[ωB97M-V/SMD//B3LYP-D4] the aqueous cleavage of the Ge-H bond of GeH(SiH3)F-H (a cluster model of SiGe) by HF, 3 further explicit waters, etchant at 1 mol/L, associative path (remark: this method missed its lab check; in ωB97M-V/SMD it lies below a neighboring minimum, so is no barrier from that side): first transition-state Gibbs energy referenced to infinitely separated reactants (germanium–fluorine bond formation and 2 hydrogen transfers, 25 °C) = 38.2 kJ/mol
[ωB97M-V/C-PCM//B3LYP-D4] OH⁻ attack on the germanium model cluster GeH(GeH3)2-H in water with cleavage of the Ge–H bond, 1 further explicit water, etchant at 1 mol/L, direct path with no adduct (remark: this method missed its lab check; no saddle was found, so a constrained structure stands in for it; with so few waters the separated reactants lie too high, so the etchant seems too reactive): relative Gibbs free energy of TS1 (Ge-O bond making, Ge-H bond breaking, 25 °C, separated reactants = 0) = 83.1 kJ/mol
[LC-ωPBE-D3(BJ)/SMD//B3LYP-D4] hydrolysis of the Ge–O bond in the GeO2 cluster model GeCl3-OGeH3 by H2O in aqueous solution, in neat water with 3 additional explicit waters, associative route (remark: this method missed its lab check; the vibrations don't confirm a saddle): Gibbs free energy of the first transition state (Ge-O bond formation) relative to the separated reactants at 25 °C = 36.8 kJ/mol, Gibbs free energy of the fourth transition state (Ge-O bond cleavage) relative to the separated reactants at 25 °C = 43.7 kJ/mol
[r2SCAN-D4/SMD//B3LYP-D4] Si-Si oxidation in Si(GeH3)(SiH3)(OH)-SiH3 (SiGe model cluster) by H2O2(aq), with 3 extra water molecules treated explicitly, 1 mol L⁻¹ etchant, oxidation via a multistep mechanism (remark: this method missed its lab check; in ωB97M-V/SMD it lies below a neighboring minimum, so is no barrier from that side): Gibbs free energy difference ΔG at 25 °C of transition state 1 (Si-O formation accompanied by H transfer) with respect to the sum of the isolated reactants = 57.7 kJ/mol